First-principles data

Within r²SCAN+rVV10, Na$_{2}$SnSe$_{2}$S (Cc) is found to have a formation energy from the elements of -0.93 eV/atom.